DFT results

Ca2Pd6BiSb [C2/m] by r²SCAN -> unscreened Drude plasma energy 3.74 eV, minimum unscreened plasma energy over polarizations 2.86 eV, energy of the lowest-lying plasmon 10.39 eV, negative of the ratio of the real to the imaginary part of the permittivity at 633 nm 0.41, solar absorptance αs (opaque) 41 %, daylight transmittance of a 10 nm film 28 %
Ge₂Rh₃Zn₂ [No. 166] by r²SCAN -> unscreened Drude plasma energy 5.45 eV, minimum unscreened plasma energy over polarizations 4.14 eV, energy of the lowest-lying plasmon 19.06 eV, negative of the ratio of the real to the imaginary part of the permittivity at 633 nm 0.12, solar absorptance αs (opaque) 42 %, daylight transmittance of a 10 nm film 28 %
Pd₆Sn₄Sr [No. 187] by r²SCAN -> unscreened Drude plasma energy 3.71 eV, minimum unscreened plasma energy over polarizations 3.28 eV, energy of the lowest-lying plasmon 12.77 eV, negative of the ratio of the real to the imaginary part of the permittivity at 633 nm 0.19, solar absorptance αs (opaque) 38 %, daylight transmittance of a 10 nm film 30 %
CY₂ [No. 227] by r²SCAN -> unscreened Drude plasma energy 2.13 eV, energy of the lowest-lying plasmon 12.57 eV, solar absorptance αs (opaque) 62 %, daylight transmittance of a 10 nm film 37 %, average interband dielectric loss factor ε″ over the 800–2500 nm band 13
LuFe4Al8 [I4/mmm] by r²SCAN -> unscreened Drude plasma energy 4.01 eV, minimum unscreened plasma energy over polarizations 3.00 eV, energy of the lowest-lying plasmon 17.88 eV, solar absorptance αs (opaque) 43 %, daylight transmittance of a 10 nm film 29 %, width of the energy range where the principal components of Re ε differ in sign 0.00 eV
Dy3Ni6Al2 [Im-3m] by r²SCAN -> unscreened Drude plasma energy 2.31 eV, energy of the lowest-lying plasmon 14.44 eV, negative of the ratio of the real to the imaginary part of the permittivity at 633 nm 0.44, solar absorptance αs (opaque) 39 %, daylight transmittance of a 10 nm film 22 %, average interband dielectric loss factor ε″ over the 800–2500 nm band 45
Nd2InGe2 [P4/mbm] by r²SCAN -> unscreened Drude plasma energy 3.41 eV, minimum unscreened plasma energy over polarizations 3.05 eV, energy of the lowest-lying plasmon 14.13 eV, solar absorptance αs (opaque) 45 %, daylight transmittance of a 10 nm film 19 %, width of the energy range where the principal components of Re ε differ in sign 0.00 eV
Mg₂RhZr [No. 99] by r²SCAN -> unscreened Drude plasma energy 3.62 eV, minimum unscreened plasma energy over polarizations 3.05 eV, energy of the lowest-lying plasmon 13.10 eV, negative of the ratio of the real to the imaginary part of the permittivity at 633 nm 0.15, solar absorptance αs (opaque) 44 %, daylight transmittance of a 10 nm film 31 %
CdPrTl [No. 194] by r²SCAN -> unscreened Drude plasma energy 3.42 eV, energy of the lowest-lying plasmon 10.50 eV, solar absorptance αs (opaque) 45 %, daylight transmittance of a 10 nm film 24 %, width of the energy range where the principal components of Re ε differ in sign 0.00 eV, average interband dielectric loss factor ε″ over the 800–2500 nm band 31
Al₂CuY [No. 166] by r²SCAN -> unscreened Drude plasma energy 3.68 eV, minimum unscreened plasma energy over polarizations 2.81 eV, energy of the lowest-lying plasmon 14.62 eV, solar absorptance αs (opaque) 41 %, daylight transmittance of a 10 nm film 21 %, width of the energy range where the principal components of Re ε differ in sign 0.00 eV
B₂CoIrSc [No. 119] by r²SCAN -> unscreened Drude plasma energy 5.15 eV, minimum unscreened plasma energy over polarizations 4.50 eV, energy of the lowest-lying plasmon 19.76 eV, solar absorptance αs (opaque) 44 %, daylight transmittance of a 10 nm film 22 %, width of the energy range where the principal components of Re ε differ in sign 0.00 eV
PtSTe [No. 12] by r2SCAN+rVV10 -> unscreened Drude plasma energy 1.79 eV, minimum unscreened plasma energy over polarizations 1.62 eV, energy of the lowest-lying plasmon 20.28 eV, solar absorptance αs (opaque) 46 %, daylight transmittance of a 10 nm film 19 %, width of the energy range where the principal components of Re ε differ in sign 0.00 eV